YMnPdSi2 (No. 119), (100) slab, d_slab = 6.0 Å by optB88-vdW → electronic density of states near the Fermi level (within about 0.2 eV) 0.797 states/eV per atom, DOS spin polarization near EF -5.95 %, highest spin moment of any atom 3.657 Bohr magnetons